{"compound": "monoclinic Sc2BiSbS4", "space_group": "C2, monoclinic", "method": "r²SCAN", "remark": "doubtful: the cell and its end members may not have kept one structure", "mixing energy relative to ScBiS2 and ScSbS2 in the C2/c structure [meV atom⁻¹]": -1.151}